H transfer from H₂O₂* to Me-amd* to form HMe-amd* and OOH* on Co(0001), HMe-amd: N,N'-dimethylacetamidine, Me-amd: N,N'-dimethylacetamidinate by harmonic transition-state theory on optB88-vdW//rev-vdW-DF2 (remark: the same calculation in rev-vdW-DF2 missed its lab check on barriers; a reactant or product has no intact minimum) => log10 of the forward rate constant in s⁻¹ (200 °C, per site at unit coverages) 11.5, log10 of the forward rate constant in s⁻¹ (300 °C, per site at unit coverages) 11.4, log10 of the forward rate constant in s⁻¹ (400 °C, per site at unit coverages) 11.4